At the PBEsol level, NbTa2VC4 (niobium tantalum vanadium carbide) in P4/mmm shows a density of states within about 0.2 eV of the Fermi level of 0.440 states/eV per atom, a shear modulus (Hill average) of 216.0 GPa, a Young's modulus (Hill average) of 531.9 GPa, an elastic constant C11 of 713.1 GPa, an elastic constant C12 of 137.7 GPa and an elastic constant C13 of 139.9 GPa.